Within DFT-HSE06, S incorporated on the P sublattice (S_P) (site 2 of 2) in monoclinic ordered Ga0.6Al0.4P0.6Sb0.4 (#8) (1 in 9) is found to have an energy of substitution of 0.61 eV.

Within DFT-r2SCAN, a neutral Se-on-Bi antisite (site 2 of 2) in Bi2Se3 (P21/m) (40-atom cell) is found to have an average outward relaxation of the first-neighbor shell around the defect of 0.018 Å and a largest displacement of a host atom of 0.364 Å.

Within HSEsol, orthorhombic Hf3Nb6Al5Hg (#26) (far pair) is found to have an average DOS within approximately ±0.4 eV of the Fermi level of 0.566 states/eV per atom.

Within PET-MAD-S 1.6 (machine-learned potential), the (100) tetragonal Sn4PSe3 surface (#139) (14.5 Å film) is found to have a specific surface energy of 0.27 J m⁻².

B-type Y2O3 was studied in DFT-HSE06, where its smallest interatomic separation equals 2.184 Å.

Within DFT-HSE06, the (110) orthorhombic Ta3MoSi2 surface (#42) (4.3 Å film) is found to have an average DOS within approximately ±0.2 eV of the Fermi level of 0.475 states/eV per atom.

Br substituting for Se in Hf5Se4 (I4/m) (1 in 12) was studied in r2SCAN+SOC, where its average DOS within approximately ±0.4 eV of the Fermi level equals 0.440 states/eV per atom.

Within DFT (LDA), the (11-20) hexagonal IrCo2Ni surface (#187) (7.8 Å film) (remark: doubtful: it includes the strain energy of another functional's geometry) is found to have a specific surface energy of 3.32 J m⁻².

the (100) tetragonal BaMg2Sn2 surface (#129) (7.3 Å film) was studied in BEEF-vdW, where its average DOS within approximately ±0.2 eV of the Fermi level equals 0.428 states/eV per atom.

A neutral In-on-Ga antisite defect (In_Ga) (site 2 of 2) in monoclinic ScInGaN3 (#5) (36-atom cell, from the pure elements) was studied in OFR2 (remark: doubtful: it includes the strain energy of another functional's geometry), where its formation energy equals 0.50 eV.

the (10-10) hexagonal La3AuGa3Ge2 surface (#189) (6.3 Å film) was studied in DFT-r2SCAN, where its vacuum work function equals 2.55 eV.

Within PET-OMAD-S (machine-learned potential), orthorhombic GaAlBAs3 (#44) is found to have a mean atomic volume of 19.5 Å³ per atom.